{"compound": "Si(100)-(2×1), with one H on each dimer atom, carrying the product of Si-H* + Ru(cymene)(chd) → Si-Ru(cymene)(chd·H)*", "system": "reaction Ru(cymene)(chd·H)* + H2 → RuH(cymene)* + chd·H2, 1.18 nm² cell", "method": "optB88-vdW//r2SCAN+rVV10", "remark": "not checked against measurements; a lower path may exist; the precursor's own reaction is doubtful; the saddle may be that of another motion", "transition-state energy relative to the adsorbed state [eV]": 0.94, "E_TS relative to the separated reactants [eV]": 0.83}
{"compound": "bare Mo(110)", "system": "reaction C3H8N* + H2 → NMe3 + H* at a full inhibitor layer of trimethylamine (bound by NMe3 → C3H8N* + ½ H2; 3.3 per nm²), 1.54 nm² cell", "method": "r2SCAN+rVV10", "remark": "this method missed its lab check on layers' densities and losses; the saddle may be that of another motion", "transition-state energy relative to the adsorbed state [eV]": 0.22, "E_TS relative to the separated reactants [eV]": 0.11, "highest barrier measured from an on-path minimum [eV]": 1.65}
{"compound": "amorphous Si2N2O surface model with NH2, OH and NH groups at respective areal densities of 1.7, 3.4 and 3.4 nm⁻²", "system": "reaction O-H* + Ru(PhEt)(Et-chd) → O-Ru(PhEt)(Et-chd·H)* (Ru(PhEt)(Et-chd) = (1-ethyl-1,4-cyclohexadiene)(ethylbenzene)ruthenium), A = 1.18 nm² per cell", "method": "optB88-vdW//r2SCAN+rVV10", "remark": "r2SCAN+rVV10 missed its lab check on barriers; a lower path may exist; its edge-sharing tetrahedra may be unusually reactive; one patch of a glass that a learned potential made; the slab has a lower form", "transition-state energy relative to the adsorbed state [eV]": 1.53, "E_TS relative to the separated reactants [eV]": 0.36}
{"compound": "Ge(100)-2×1:H, with a single H on every dimer atom", "system": "reaction Ge-H* + SiCl4 → Ge-Cl* + SiHCl3, A = 1.28 nm² per cell", "method": "ωB97M-V//r2SCAN+rVV10", "remark": "r2SCAN+rVV10 missed its lab check on barriers", "transition-state energy relative to the adsorbed state [eV]": 1.68, "E_TS relative to the separated reactants [eV]": 1.24}
{"compound": "amorphous HfO2 surface with an OH density of 6.7 nm⁻²", "system": "reaction C8H11O2Si* + H* → C6H6 + C2H6O2Si* at a full inhibitor layer of trimethoxy(phenyl)silane (bound by SiPh(OMe)3 + H* → SiC8H11O2* + CH4O; 2.5 per nm²), A = 1.19 nm² per cell", "method": "r2SCAN+rVV10", "remark": "this method missed its lab check on layers' densities and losses; one patch of a glass that a learned potential made; other bonds change too", "activation energy (E_act) [eV]": 1.74, "energy change of reaction, with the products still adsorbed [eV]": -0.40, "reaction energy after desorption of the gaseous product [eV]": -0.08, "energy cost of desorbing the volatile by-product [eV]": 0.32}
{"compound": "TiN(111), with a full layer of NH in the places of the next N", "system": "reaction N-H* + MoOCl4 → N-MoOCl3* + HCl, 0.93 nm² cell", "method": "optB88-vdW//r2SCAN+rVV10", "remark": "r2SCAN+rVV10 missed its lab check on barriers; crowded by its periodic images; its electronic state is in doubt; the adsorbed molecule is an ion; the path was followed in a higher electronic state; the saddle may be that of another motion", "transition-state energy relative to the adsorbed state [eV]": 2.16}
{"compound": "clean W(110)", "system": "reaction C2H5S* → C2H5* + S* at a full inhibitor layer of diethyl disulfide (bound by Et2S2 → 2 C2H5S*; 2.7 per nm²), A = 1.48 nm² per cell", "method": "r2SCAN+rVV10", "remark": "this method missed its lab check on layers' densities and losses", "activation energy (E_act) [eV]": 0.25}
{"compound": "amorphous WO3 with 4.1 OH per nm² (a model of tungsten's native oxide), carrying the product of O-H* + Ru(C6H6)(chd) → O-Ru(C6H6)(chd·H)*", "system": "reaction Ru(C6H6)(chd·H)* + H2 → Ru(chd·H)(H2)* + C6H6 (with the co-reactant's H-H bond parted), 1.46 nm² cell", "method": "rev-vdW-DF2//r2SCAN+rVV10", "remark": "not checked against measurements; a higher saddle may lie on the way; a lower path may exist; an unconfirmed saddle; one patch of a glass that a learned potential made", "transition-state energy relative to the adsorbed state [eV]": 0.42, "E_TS relative to the separated reactants [eV]": 0.33}
{"compound": "α-cristobalite SiO2(101) surface with 4.9 Si-H groups per nm²", "system": "reaction Si-H* + Hf(NEtMe)4 → Si-Hf(NEtMe)3* + HNEtMe (Hf(NEtMe)4 = tetrakis(ethylmethylamido)hafnium), A = 1.63 nm² per cell", "method": "r2SCAN+rVV10", "remark": "this method missed its lab check on barriers", "transition-state energy relative to the adsorbed state [eV]": 1.31, "E_TS relative to the separated reactants [eV]": 0.63}
{"compound": "hydroxylated monoclinic ZrO2(-111), with 4.5 bridging OH per nm², carrying the product of O-H* + Mo(NtBu)2(NMe2)2 → O-Mo(NtBu)2(NMe2)* + HNMe2", "system": "reaction Mo(NtBu)2(NMe2)* + H2 → MoH(NtBu)(NHtBu)(NMe2)*, A = 1.33 nm² per cell", "method": "rev-vdW-DF2//r2SCAN+rVV10", "remark": "not checked against measurements", "transition-state energy relative to the adsorbed state [eV]": 1.71, "E_TS relative to the separated reactants [eV]": 1.62, "energy of the adsorbed products relative to the separated reactants [eV]": 0.32}
{"compound": "bare C54-phase TiSi2(001)", "system": "reaction C5H13O2Si* + H2O → C5H14O2Si + OH* at a full inhibitor layer of trimethoxy(propyl)silane (bound by Si(nPr)(OMe)3 → SiC5H13O2* + CH3O*; 1.3 per nm²), A = 1.57 nm² per cell", "method": "r2SCAN+rVV10", "remark": "this method missed its lab check on layers' densities and losses; the slab has a lower form", "transition-state energy relative to the adsorbed state [eV]": 0.75, "E_TS relative to the separated reactants [eV]": -0.17, "energy of the adsorbed products relative to the separated reactants [eV]": -0.92, "energy of the separated products relative to the separated reactants [eV]": 0.60, "energy cost of desorbing the volatile by-product [eV]": 1.52}
{"compound": "β-Si3N4(0001) with 6.0 OH/nm² and 6.0 NH/nm²", "system": "reaction N-H* + Ru(C6H6)(chd) → N-Ru(chd)(C6H6·H)* (Ru(C6H6)(chd) = (benzene)(1,3-cyclohexadiene)ruthenium), A = 1.50 nm² per cell", "method": "rev-vdW-DF2//r2SCAN+rVV10", "remark": "r2SCAN+rVV10 missed its lab check on barriers; a lower path may exist; a structure isn't fully relaxed; other bonds change too; the saddle may be that of another motion; the slab has a lower form", "transition-state energy relative to the adsorbed state [eV]": 3.34, "E_TS relative to the separated reactants [eV]": 2.72}
{"compound": "amorphous MoO3 with a surface OH density of 4.1 per nm², a proxy for native molybdenum oxide, with the product of O-H* + MoO2Br2 → O-MoO2Br* + HBr in place", "system": "reaction MoO2Br* + H2 → (MoO2Br·H2)* (with its H-H bond parted), A = 1.46 nm² per cell", "method": "optB88-vdW//r2SCAN+rVV10", "remark": "not checked against measurements; a structure isn't fully relaxed; one patch of a glass that a learned potential made; the path was followed in a higher electronic state; the precursor's own reaction is doubtful", "transition-state energy relative to the adsorbed state [eV]": 1.78, "E_TS relative to the separated reactants [eV]": 1.69}
{"compound": "amorphous InGaZnO4 with 6.9 OH per nm²", "system": "reaction O-H* + MoF6 → O-MoF5* + HF (with that O pulled off the surface in the product's settled form), 1.16 nm² cell", "method": "rev-vdW-DF2//r2SCAN+rVV10", "remark": "r2SCAN+rVV10 missed its lab check on barriers; a lower, reacted state exists; includes a rearrangement of the surface; one patch of a glass that a learned potential made; other bonds change too; the slab has a lower form", "transition-state energy relative to the adsorbed state [eV]": 1.02}
{"compound": "bare Ru(0001)", "system": "reaction C2H5S* + H2 → C2H6S + H* at a full inhibitor layer of diethyl sulfide (bound by Et2S → C2H5S* + C2H5*; 2.5 per nm²), 1.57 nm² cell", "method": "optB88-vdW//r2SCAN+rVV10", "remark": "r2SCAN+rVV10 missed its lab check on layers' densities and losses; a bond of the adsorbed molecule is much longer than in the gas; the reference surface relaxed to a lower form", "transition-state energy relative to the adsorbed state [eV]": 1.18}
{"compound": "Cu2O(100) with 5.6 bridging OH per nm² (a model of copper's native oxide), carrying the product of O-H* + CoCp2 → O-Co(C5H5)* + CpH", "system": "reaction Co(C5H5)* + H2 → CoH(C5H5)* + H* (with that H on an atom that held the fragment), A = 1.43 nm² per cell", "method": "optB88-vdW//r2SCAN+rVV10", "remark": "not checked against measurements; a bond of the adsorbed molecule is much longer than in the gas; a spin crossing wasn't calculated; the precursor's own reaction is doubtful", "transition-state energy relative to the adsorbed state [eV]": 0.72}
{"compound": "bare Co(0001)", "system": "reaction Ru(acac)2(CO)2 → Ru(acac)(CO)2* + acac* (Ru(acac)2(CO)2 = bis(acetylacetonato)dicarbonylruthenium), 1.47 nm² cell", "method": "RPBE//r2SCAN+rVV10", "remark": "r2SCAN+rVV10 missed its lab check on barriers; a higher saddle may lie on the way; crowded by its periodic images; the adsorbed molecule has a nearly broken bond", "transition-state energy relative to the adsorbed state [eV]": 0.34}
{"compound": "clean TiC(100)", "system": "reaction [C4H9S]* + Hf(NMe2)4 → NMe2* + [C4H9S]Hf(NMe2)3 (Hf(NMe2)4 = tetrakis(dimethylamido)hafnium) at a full inhibitor layer of butanethiol (bound by BuSH → C4H9S* + H*; 2.5 per nm²), less one molecule per cell,, A = 1.21 nm² per cell", "method": "r2SCAN+rVV10", "remark": "not checked against measurements; crowded by its periodic images; from a constrained structure, not a true saddle", "transition-state energy relative to the adsorbed state [eV]": 1.46}
{"compound": "amorphous Ta2O5 with 4.7 OH per nm², carrying the product of Mo(cht)(CO)3 → Mo(cht)(CO)2* + CO", "system": "reaction Mo(cht)(CO)2* + H2 → Mo(cht)(CO)2(H2) (which leaves the surface), 1.27 nm² cell", "method": "r2SCAN+rVV10", "remark": "not checked against measurements; one patch of a glass that a learned potential made; the slab has a lower form", "transition-state energy relative to the adsorbed state [eV]": 0.85, "E_TS relative to the separated reactants [eV]": 0.71, "energy of the adsorbed products relative to the separated reactants [eV]": 0.38, "energy of the separated products relative to the separated reactants [eV]": 1.58, "energy cost of desorbing the volatile by-product [eV]": 1.20}
{"compound": "H-terminated Si0.5Ge0.5(100)-(2×1) (one H per dimer atom)", "system": "reaction Ge-H* + MoOCl4 → Ge-MoOCl3* + HCl, A = 1.22 nm² per cell", "method": "r2SCAN+rVV10", "remark": "this method missed its lab check on barriers; an electron probably moves on adsorption; one random arrangement of the alloy", "transition-state energy relative to the adsorbed state [eV]": 0.95}
{"compound": "hydroxylated rutile SnO2(110), with 4.7 terminal OH and 4.7 bridging OH per nm²", "system": "reaction O-H* + MoCl5 → O-MoCl4* + HCl, A = 1.29 nm² per cell", "method": "optB88-vdW//r2SCAN+rVV10", "remark": "r2SCAN+rVV10 missed its lab check on barriers; includes a surface proton's move; other bonds change too; sensitive to the slab's thickness; the saddle may be that of another motion", "transition-state energy relative to the adsorbed state [eV]": 0.76}
{"compound": "disordered RuO2 layer on Ru(0001), with 3.8 OH per nm² (a model of ruthenium's native oxide)", "system": "reaction O-H* + MoO2Br2 → O-MoOBr2(OH)*, 1.57 nm² cell", "method": "r2SCAN+rVV10", "remark": "this method missed its lab check on barriers; a structure isn't fully relaxed; includes a change of the surface's moments; one patch of a glass that a learned potential made; other bonds change too; the adsorbed molecule has a nearly broken bond", "transition-state energy relative to the adsorbed state [eV]": 1.37}
{"compound": "a-TiO2 (4.1 OH/nm²) bearing O-Mo(PhEt)(PhEt·H)* formed by O-H* + Mo(PhEt)2 → O-Mo(PhEt)(PhEt·H)*", "system": "reaction Mo(PhEt)(PhEt·H)* + H2 → Mo(PhEt·H)(H2)* + PhEt (with the co-reactant's H-H bond parted), A = 1.46 nm² per cell", "method": "rev-vdW-DF2//r2SCAN+rVV10", "remark": "not checked against measurements; a higher saddle may lie on the way; a lower path may exist; an unconfirmed saddle; its electronic state is in doubt; one patch of a glass that a learned potential made; the precursor's own reaction is doubtful", "transition-state energy relative to the adsorbed state [eV]": 1.39, "E_TS relative to the separated reactants [eV]": 1.30}
{"compound": "wurtzite CoO(0001) with 5.7 bridging OH per nm² (a model of cobalt's native oxide), carrying the product of MoO2Cl2 → MoO2Cl* + Cl*", "system": "reaction MoO2Cl* + H2 → MoHOCl(OH)*, A = 1.40 nm² per cell", "method": "rev-vdW-DF2//r2SCAN+rVV10", "remark": "not checked against measurements; other bonds change too; this method nearly closes the oxide's gap", "transition-state energy relative to the adsorbed state [eV]": 1.47, "E_TS relative to the separated reactants [eV]": 1.42, "energy of the adsorbed products relative to the separated reactants [eV]": 0.21}